Computed values

We ran r2SCAN meta-GGA on C2PSZr4 in P-6m2, hexagonal and found that its S quadrupolar coupling magnitude is 3.74 MHz and its highest S NQR frequency is 1.87 MHz.
We ran r2SCAN meta-GGA on CsC4O2N2H3S in C2/m and found that its ⟨V_Bader⟩(Cs) is 37.7 Å3, its ⟨V_Bader⟩(C) is 8.2 Å3, its ⟨V_Bader⟩(O) is 17.9 Å3, its ⟨V_Bader⟩(N) is 14.5 Å3, its ⟨V_Bader⟩(H) is 3.6 Å3 and its ⟨V_Bader⟩(S) is 34.8 Å3.
When C2HfTa in P4/mmm, tetragonal is calculated with r2SCAN meta-GGA, the nearest-neighbour bond length d(Hf–C) is 2.26 Å and the nearest-neighbour bond length d(Ta–C) is 2.26 Å.
When Al2BaSi2 in P-3m1, trigonal is calculated with r2SCAN meta-GGA, the Re(ε) at 633 nm is 14 and the imaginary part of the dielectric function at 633 nm is 8.1.
When FK3O4Te in P-43m, cubic is calculated with r2SCAN meta-GGA, the computed smallest valence-to-conduction band separation at the same k-point is 3.69 eV and the computed band gap including spin-orbit coupling is 3.68 eV.
We ran r2SCAN meta-GGA on GaMn2W in Fm-3m, cubic and found that its absorption cross section per unit volume of a small sphere in water from 400 to 700 nm is 9.2 μm²/μm³ and its absorption cross section per unit volume of a small sphere in water from 700 to 1350 nm is 4.6 μm²/μm³.
We ran r2SCAN meta-GGA on CdCu2 Laves phase in P63/mmc, hexagonal and found that its absorption cross section per unit volume of a small sphere in water from 400 to 700 nm is 21 μm²/μm³ and its absorption cross section per unit volume of a small sphere in water from 700 to 1350 nm is 1.5 μm²/μm³.
We ran r2SCAN+rVV10 shifted to the HSE06 gap on K3PaS8Y3 in R-3m, rhombohedral and found that its long-wavelength refractive index is 2.09, its high-frequency dielectric constant ε∞ is 4.38, its index of refraction n for 589 nm light is 2.24, its long-wavelength Δn is 0.137, its birefringence at 589 nm is 0.291 and its photon energy at which the direct absorption coefficient reaches 1 μm⁻¹ is 2.00 eV.
We ran r2SCAN meta-GGA on CaO3Re in Imm2, orthorhombic and found that its a-axis hole effective mass is 1.1 m0 and its c-axis hole mass mh,c is 2.6 m0.
When Br2LaO2Y in P4mm, tetragonal is calculated with r2SCAN+rVV10, the E_f is -3.27 eV per atom.
When Au8In2Pd in C2/m, monoclinic is calculated with r2SCAN meta-GGA, the nearest-neighbour bond length d(Au–In) is 2.83 Å, the nearest-neighbour bond length d(Pd–Au) is 2.84 Å and the minimum Au–Au interatomic distance is 2.87 Å.
We ran r2SCAN meta-GGA on GaIr2SiY in P4/nmm, tetragonal and found that its Ga 4p orbital occupancy per atom is 2.1, its barycentre of the filled part of the Ga 4p band referenced to the Fermi energy is -3.98 eV, its Si 3p orbital occupancy per atom is 2.8 and its barycentre of the filled part of the Si 3p band referenced to the Fermi energy is -4.57 eV.